Q: What does HSE06 ΔSCF on r2SCAN+rVV10 geometries give for an N atom (in a molecule with no bond to the surface; bonded to 2 H and C; accepting an H bond from O) of intact adsorbed BuNH2 on α-cristobalite SiO2(101) with 2.4 OSiMe3 and 2.4 OH per nm² (coverage 0.61 per nm²) (remark: not checked against measurements; one of several forms of this termination)?
A: The core-level N 1s binding-energy shift (relative to N bonded to 2 H and C in gaseous BuNH2) is -0.65 eV.

Q: What does r2SCAN on HSE06 geometries give for a substitutional germanium impurity at the zirconium site next to an oxygen self-interstitial in monoclinic ZrO2 (P21/c) (charge +1, spin 1/2, about C1 symmetry, nucleus: O with 1 O at 1.32 Å, 1 Ge at 1.97 Å and 2 Zr at 2.56 to 2.83 Å, part of the defect, 1.32 Å from the atom with the most spin) (remark: in a test radical the isotropic part was over 25% off the all-electron value)?
A: The Fermi contact hyperfine coupling a_iso of ¹⁷O is -58.4 MHz and the ¹⁷O anisotropic HFCC A_aniso (A∥ = A_iso + 2A_aniso) is -77.3 MHz.

Task: estimate the DFT (r2SCAN) result for interstitial Mo in amorphous CaMgSi2O6 (total cell charge 0, mean over cells of the lowest-energy site) (remark: a learned potential made the glass).
Answer: Q_B(Mo) 0.98 e and total magnetic moment 3 μB

Task: estimate the DFT-PBEsol result for AlNi3 (Pm-3m) (L1₂ structure, shear on (111) along [-1-12], all other stresses relaxed) (remark: past the first instability in PBEsol).
Answer: shear component of the Cauchy stress at an imposed shear strain of 17.5% 14.0 GPa, shear component of the Cauchy stress at an imposed shear strain of 21% 16.1 GPa, shear component of the Cauchy stress at an imposed shear strain of 24.5% 17.5 GPa, shear component of the Cauchy stress at an imposed shear strain of 28% 18.1 GPa, shear component of the Cauchy stress at an imposed shear strain of 31.5% 17.9 GPa and shear component of the Cauchy stress at an imposed shear strain of 35% 16.9 GPa

Task: estimate the DFT (r2SCAN) result for silver diffusion along the Σ5 (210)[001] symmetric tilt grain boundary in fcc rhodium (remark: this method missed its lab check).
Answer: E_a along [001], with any defect formation energy included 2.57 eV, E_a along [1-20], with any defect formation energy included 2.76 eV, change in diffusion activation energy from bulk to boundary (direction of lowest activation energy) -0.89 eV and ΔQ + E_seg for the direction of lowest activation energy, with ΔQ = Q_gb − Q_bulk -1.69 eV

Q: What does hybrid DFT (HSE06) give for interstitial molybdenum in sapphire (Al2O3) (charge +1, spin 1/2, about Ci symmetry, nucleus: Al with 6 O at 1.84 to 1.97 Å, 3.69 Å from the atom with the most spin, mean of 2 alike)?
A: The ²⁷Al nuclear quadrupole coupling constant (NQCC) is -2.94 MHz, the asymmetry parameter of the electric-field-gradient (EFG) tensor is 0.87, the atomic spin population (Voronoi partitioning) is 0.002 electrons, the local s-channel spin population (PAW-sphere projection) is 0.001 electrons and the p-orbital spin population in the atom's PAW sphere is 0.001 electrons.

Q: What does HSE06 ΔSCF give for an Al atom (bonded to 3 N at 1.80 to 2.06 Å and 1 Si at 2.55 Å; 2.7 Å from the defect's centre; 0.6 Å into the Al0.25Ga0.75N from the interface at the N face (000-1) of Al0.25Ga0.75N) at an N vacancy (charge -1; 3.3 Å into the Al0.25Ga0.75N from the interface at the N face (000-1) of Al0.25Ga0.75N) in a stack of Si3N4 on the polar faces of Al0.25Ga0.75N (remark: atoms' shifts narrowly missed their lab check; one small model of the interface; the frozen core made Al's shifts 12% off in test molecules)?
A: The Al 2p XPS peak shift towards higher binding energy from the mean peak position inside defect-free Al0.25Ga0.75N is -0.99 eV.

Task: estimate the LAK on r2SCAN geometries result for an O atom (bonded to 1 In, 1 Ga and 1 Zn; 3.04 Å from the defect) at an O vacancy holding two H (charge +2; as one H on metal and a hydroxyl; the missing O was bonded to 1 Ga and 3 Zn; nearest metals Zn at 1.9 Å, Zn at 2.0 Å, Zn at 2.3 Å, Ga at 3.1 Å and Zn at 3.4 Å) in non-crystalline In–Ga–Zn oxide with [In]:[Ga]:[Zn] = 2:1:3 (remark: such values missed their lab check; a learned potential made the glass).
Answer: ¹⁷O C_Q 5.19 MHz

Q: What does PBEsol on HSE06 geometries give for Ti on Hf's site next to a vacancy of O in HfO2 (Pca21) (charge +1, spin 1/2, on the O site with 4 Hf at a mean 2.18 Å, about C1 symmetry) (remark: the electron may be partly the host's own)?
A: The spin population summed over all Hf atoms is 0.10 electrons, the spin population summed over all O atoms is 0.17 electrons and the spin population summed over all Ti atoms is 0.73 electrons.

Q: What does hybrid DFT (HSE06) give for an N dangling bond (backed by two Si) with added F near the interface of Si3N4 on the polar faces of GaN (1.8 Å into the amorphous Si3N4 from interface 2, the N face, (000-1), of GaN against Si3N4) (remark: one site in one model; shallow levels aren't counted; a lower structure may be missing; the passivant doesn't stay bonded at the defect; the defect moves or rebonds away from this site; the carrier is trapped on other atoms nearby)?
A: The stable charge state at the VBM of GaN is 1 e and the thermodynamically stable charge state at E_F = E_CBM in GaN is -2 e.

Task: estimate the RPBE ΔSCF on r2SCAN+rVV10 geometries result for a C atom (bonded to O and 2 C, and to Ru of the surface; C-O 1.39 Å, C-C 1.46 to 1.51 Å, C-surface Ru 2.32 Å; one of 2 alike) of intact adsorbed Ru(acac)3 on clean Ru(0001) (coverage = 0.63/nm2) (remark: not checked against measurements; partly dissociated, with a bond stretched by over 18%).
Answer: XPS chemical shift of C 1s vs. C bonded to 4 H in CH4(g) (adsorbate-free surface work function added) -0.75 eV

Q: What does HISS give for an As vacancy with added H near the interface of Al2O3 on cation-terminated In0.5Ga0.5As(001) (2.0 Å into the In0.5Ga0.5As from interface 1, the upper cation-terminated (001) face of In0.5Ga0.5As against Al2O3) (remark: one site in one model; shallow levels aren't counted; the passivant doesn't stay bonded at the defect; includes a wider rearrangement of the stack; its depth differs with its charge)?
A: The stable charge state at the VBM of In0.5Ga0.5As is 4 e and the thermodynamically stable charge state at E_F = E_CBM in In0.5Ga0.5As is 0.00 e.

Task: estimate the PBEsol ΔSCF on r2SCAN+rVV10 geometries result for a surface Ta atom (bonded to 5 O, and to O of the adsorbate; 3.7 Å below the adsorbate-free surface's top heavy atom) beside intact adsorbed acetic acid on amorphous Ta2O5 with 4.7 OH groups/nm² (coverage = 0.79/nm2) (remark: its lab check passed, but had no case like this; one small patch, and a learned potential made the glass; the surface is metastable, as it has a lower form; its calibration, in a metal, may not carry over; at best metastable, as a reacted form is lower; less sure for a transition metal in a compound).
Answer: Ta 4f7/2 core-level binding energy (CLBE, from the surface's pre-adsorption vacuum level, aligned to one measured peak) 30.34 eV

Task: estimate the hybrid DFT (HSE06) result for a substitutional zinc dopant next to interstitial lithium in Si (charge 0, spin 1/2, about C1 symmetry, nucleus: Si with 4 Si at 2.36 to 2.37 Å, 5.91 Å from the atom with the most spin) (remark: probably depends on the cell's size).
Answer: atomic spin population (Voronoi partitioning) 0.035 electrons, local s-channel spin population (PAW-sphere projection) 0.001 electrons, p-orbital spin population in the atom's PAW sphere 0.014 electrons and atomic d spin population ρ_d (PAW sphere) 0.002 electrons

Task: estimate the hybrid DFT (HSE06) result for the Al_Si defect near the interface of SiO2 with the polar faces of Al0.25Ga0.75N (interface 2 between Al0.25Ga0.75N (N face, (000-1)) and amorphous SiO2, 5.7 Å into the SiO2, 4 O nearest neighbours) (remark: one site in one model; shallow levels aren't counted; includes a wider rearrangement of the stack).
Answer: stable charge state at the VBM of Al0.25Ga0.75N 2 e and thermodynamically stable charge state at E_F = E_CBM in Al0.25Ga0.75N -1 e

Task: estimate the r2SCAN ΔSCF on r2SCAN+rVV10 geometries result for a surface Si atom (bonded to 3 C, and to O of the adsorbate; 0.1 Å below the adsorbate-free surface's top heavy atom) beside intact adsorbed MeOH on bare (11-20) face of 4H-SiC (coverage = 0.93/nm2) (remark: at best metastable, as a reacted form is lower).
Answer: Si 2p3/2 core-level binding energy (CLBE, from the surface's pre-adsorption vacuum level, aligned to one measured peak) 105.74 eV, Si 2p3/2 BE shift from the substrate signal 0.21 eV, Si 2p3/2 CLS in the initial-state approximation, relative to the substrate peak -0.04 eV and Si 2p3/2 XPS shift due to final-state effects, measured from the substrate's own peak 0.25 eV

Task: estimate the r2SCAN on HSE06 geometries result for a substitutional sulfur dopant next to a substitutional silicon dopant in cubic diamond (C) (q = -1, S = 1/2, approximate Cs symmetry).
Answer: spin population summed over all C atoms 0.75 electrons, spin population summed over all S atoms 0.24 electrons and spin population summed over all Si atoms 0.01 electrons

Q: What does DD-r2SCAN give for a substitutional manganese impurity at the gallium site next to a substitutional tin impurity at the gallium site in GaN (ground-state configuration in each charge state) (remark: not checked against measurements)?
A: The (+1/0) defect level above the top of the valence band is 1.43 eV, the pressure derivative of the (+1/0) level position above the valence-band maximum is 15 meV/GPa and the pressure coefficient of E_C − ε(+1/0) is 23 meV/GPa.

Task: estimate the hybrid DFT (HSE06) result for a substitutional sulfur impurity at the nitrogen site next to a substitutional sulfur impurity at the nitrogen site in AlN (charge -1, spin 1/2, about Cs symmetry, nucleus: Al with 4 N at 1.88 to 1.91 Å, 3.27 Å from the atom with the most spin) (remark: the isotropic part lacks core polarization).
Answer: isotropic component of the aluminum-27 hyperfine interaction 36.4 MHz and ²⁷Al anisotropic hyperfine constant b (A∥ = a + 2b) 1.44 MHz

Task: estimate the r2SCAN with half a core hole result for an O atom (neighbours Zn at 1.94 Å (which has 4 O), Zn at 2.05 Å (4 O), In at 2.07 Å (5 O), Zn at 2.13 Å (4 O); 1.94 Å from the defect) at an O vacancy (charge +2; the missing O was bonded to 1 In, 1 Ga and 1 Zn; nearest metals Zn at 1.9 Å, In at 2.2 Å, Zn at 2.5 Å, Ga at 3.1 Å and Zn at 3.4 Å) in melt-quenched amorphous InGaZnO4 (quench rate 270 K/ps) (1 eV line broadening, absolute energy scale set by the measured peak of ZnO) (remark: not checked against measurements; a learned potential made the glass; includes a lasting rearrangement of the glass).
Answer: O K-edge σ_abs at peak 1 of 4 1.16 Mb, peak absorption cross section at the oxygen K edge (2nd peak out of 4) 0.68 Mb, O K-edge XAS peak height (absolute cross section, 3rd of 4 peaks) 0.73 Mb and O K-edge XAS peak cross-section (peak 4 of 4) 0.56 Mb

Q: What does DFT (r2SCAN) give for a substitutional nitrogen impurity at the oxygen site next to a substitutional strontium impurity at the hafnium site in ordered Hf0.5Zr0.5O2 (Pc) (polar orthorhombic phase, Hf and Zr in alternate (001) planes, charge +2, at a 3-fold site of O, C1 symmetry, atom: the defect's N, with 2 O, 1 Zr, 1 Sr and 1 Hf as neighbours)?
A: The Einstein frequency along the stiffest axis (all other atoms fixed) is 923 1/cm, the ν̃_E (intermediate-stiffness axis, all other atoms fixed) is 806 1/cm and the Einstein wavenumber along the softest principal axis (all other atoms fixed) is 358 1/cm.

Q: What does DFT (r2SCAN) give for the metal atom (of those within 4 Å) whose 1s level changes most at an O vacancy (charge +2) in amorphous oxide of In and Zn in the atomic ratio 2:1 (remark: such values missed their lab check, which had only other elements; a learned potential made the glass; some sites aren't minima in HSE06; some sites include a lasting rearrangement of the glass)?
A: The mean magnitude of the ¹¹⁵In quadrupolar coupling constant C_Q over the 3 sites coordinated by 6 O is 200 MHz.

Q: What does r2SCAN+rVV10 on rev-vdW-DF2 geometries give for an ordered monolayer of the alcohol C18H38O (R-OH → RO* + H*, R = octadecyl, H* on a surface anion) on bare MgO(100) surface (3.25 molecules/nm², 2 per cell) (remark: not checked against measurements; protons moved, so the layer isn't quite the equation's product)?
A: The grafting energy per molecule from the vapour onto the ungrafted surface (favourable when negative) is -2.30 eV.

Q: What does harmonic transition-state theory on r2SCAN+rVV10//rev-vdW-DF2 give for the reaction Cu(hfac)(cod)* → Cu(cyclo[CCH2CH2CHCHCH2CH2CH])(hfac)* + H* on Al-terminated θ-CuAl2(001) (cod: 1,5-cyclooctadiene, hfac: hexafluoroacetylacetonate) (remark: the same calculation in rev-vdW-DF2 missed its lab check on barriers; the surface itself rearranges; a lower path, on which other bonds change too, may exist; it probably has a faster way to split)?
A: The 300 °C reverse rate constant per site at unit coverages, log10(k/s⁻¹) is -2.9.